## MgCdZn2TeSe3 in Cm, No. 8, applied [010]–[001] shear of +1.5%
DFT (PBEsol) results
remark: doubtful
mean electronic relative permittivity: 7.124
long-wavelength refractive index (mean over directions): 2.669

## Cu2CdSiS4 in Pmn21, No. 31, +1.5% strain along [010], no Poisson relaxation
DFT (PBEsol) results
remark: doubtful
mean electronic relative permittivity: 7.825
long-wavelength refractive index (mean over directions): 2.797

## ZnC4H4Se3S in P1
DFT (r2SCAN) results
mean electronic relative permittivity: 3.900
long-wavelength refractive index (mean over directions): 1.975

## FrAgHgS2 in I-4m2, No. 119
DFT (r2SCAN) results
remark: doubtful
mean electronic relative permittivity: 6.415
long-wavelength refractive index (mean over directions): 2.533